Simulation summary

According to DFT (r2SCAN), Ge solute atom at the Σ9 (114) symmetric tilt grain boundary about the [1-10] axis in body-centred cubic Mo (solute replacing Mo at 1.3 Å from the GB plane, coverage of 1 atom per 0.84 nm²) (remark: this method missed its lab check) has an E_seg relative to a substitutional site in bulk Mo (negative if bound) of -0.62 eV.